Task: estimate the DFT (PBEsol) result for Mo4Cu3 [Fmmm].
Answer: wavenumber of the lowest-lying optical phonon at the Brillouin zone centre (negative if imaginary) 57.55 cm-1

Q: What does DFT (PBEsol) give for Hf3ZrO8 [Amm2]?
A: The wavenumber of the lowest-lying optical phonon at the Brillouin zone centre (negative if imaginary) is 82.50 cm-1, the average ε∞ is 5.282 and the polarization-averaged long-wavelength refractive index is 2.298.